Calculated properties

With RPBE + harmonic transition-state theory on rescaled rev-vdW-DF2 geometries and vibrations, we obtain for indiffusion of atomic nitrogen at the aluminum/iridium-terminated IrAl(110) surface (2.0 N/nm², most stable site at depth ≤ 2.15 Å → most stable site at 2.15–4.3 Å depth) (remark: not checked against measurements) a base-10 logarithm of the rate constant in s⁻¹ at 200 °C of 1.5, a base-10 logarithm of the rate constant in s⁻¹ at 300 °C of 3.5 and a base-10 logarithm of the rate constant in s⁻¹ at 400 °C of 4.9. Calculations on inward diffusion of S at the Ni/Si-terminated NiSi(111) surface (axes b < a < c, 1.3 S atoms/nm², from its most stable site on the surface to that up to 2.15 Å deep) with r2SCAN+rVV10 + harmonic transition-state theory on rescaled rev-vdW-DF2 geometries and vibrations (remark: not checked against measurements; rough, as the saddle is mainly a motion of other atoms; the saddle leads to a state with a displaced host atom) yield a base-10 logarithm of the rate constant in s⁻¹ at 200 °C of -37.3, a base-10 logarithm of the rate constant in s⁻¹ at 300 °C of -28.6 and a base-10 logarithm of the rate constant in s⁻¹ at 400 °C of -22.5. Calculations on outward diffusion of C at the Co/Si-terminated CoSi2(110) surface (1.2 C atoms/nm², from its most stable site 2.15 to 4.3 Å deep to that up to 2.15 Å deep) with BEEF-vdW + harmonic transition-state theory on rescaled rev-vdW-DF2 geometries and vibrations (remark: not checked against measurements; metastable, as a structure with a displaced host atom lies lower; a lower route may have been missed; a lower minimum on the inner side makes the barrier from there higher) yield a base-10 logarithm of the rate constant in s⁻¹ at 200 °C of 8.6, a base-10 logarithm of the rate constant in s⁻¹ at 300 °C of 9.4 and a base-10 logarithm of the rate constant in s⁻¹ at 400 °C of 10.0. With transition-state theory on ωB97M(2)//PBE0-D3(BJ) with Lindemann falloff, we obtain for the gas-phase reaction CH2NH → HCN + H2 (remark: the same calculation in ωB97M-V missed its lab check on main-group rates) a lg(k/s⁻¹) at 300 °C in 100 Pa of N2 of -24.4. With RPBE + harmonic transition-state theory on rescaled rev-vdW-DF2 geometries and vibrations, we obtain for outward diffusion of O at the Si-terminated MnP-type RhSi(011) surface (axes b < a < c, 1.3 O atoms/nm², from its most stable site 2.15 to 4.3 Å deep to that up to 2.15 Å deep) (remark: not checked against measurements; a whole plane shifted sideways, so it may depend on the slab's size) a base-10 logarithm of the rate constant in s⁻¹ at 200 °C of 11.2, a base-10 logarithm of the rate constant in s⁻¹ at 300 °C of 11.5 and a base-10 logarithm of the rate constant in s⁻¹ at 400 °C of 11.7. Calculations on near-surface Cl diffusion into the Al-terminated RuAl(100) slab (1.4 Cl/nm², most stable site at depth ≤ 2.15 Å → most stable site at 2.15–4.3 Å depth) with r2SCAN+rVV10 + harmonic transition-state theory on rescaled rev-vdW-DF2 geometries and vibrations (remark: not checked against measurements; a host atom moved far off its site; the saddle leads to a state with a displaced host atom) yield a base-10 logarithm of the rate constant in s⁻¹ at 200 °C of -2.4, a base-10 logarithm of the rate constant in s⁻¹ at 300 °C of 0.2 and a base-10 logarithm of the rate constant in s⁻¹ at 400 °C of 2.0. Calculations on inward diffusion of H at the Si-terminated IrSi(011) surface (axes b < a < c, the most weakly bound atom of an adsorbed layer of 10.2 H atoms/nm² (8 per cell), with the others left on the surface, from its most stable site up to 2.15 Å deep to that 2.15 to 4.3 Å deep, no tunneling) with RPBE + harmonic transition-state theory on rescaled rev-vdW-DF2 geometries and vibrations (remark: not checked against measurements; a whole plane shifted sideways, so it may depend on the slab's size) yield a base-10 logarithm of the rate constant in s⁻¹ at 200 °C of 7.8, a base-10 logarithm of the rate constant in s⁻¹ at 300 °C of 8.8 and a base-10 logarithm of the rate constant in s⁻¹ at 400 °C of 9.4. With transition-state theory on CCSD(T)//PBE0-D3(BJ) with Lindemann falloff, we obtain for the gas-phase reaction SiF2(CH3)2 → SiF(CH2)(CH3) + HF (remark: the same calculation in ωB97M-V missed its lab check on main-group rates; the saddle lies below the separated products) a lg(k/s⁻¹) at 300 °C in 100 Pa of N2 of -20.4.